We ran DFT-PBEsol on Zn0.67Mg0.33O:Se (wurtzite, 2.08% of anion sites substituted) (stress-free, one Zn32Mg16O47Se SQS, homogeneous ferroelectric reversal along the path through the layered-hexagonal nonpolar reference) (remark: not checked against measurements) and found that its ferroelectric switching barrier is 75.0 meV per formula unit, its energy of the switched state referenced to the as-built state, dopants staying on the same sites is 8.2 meV per formula unit and its Ps along c (ΔP/2) is 80.7 μC/cm².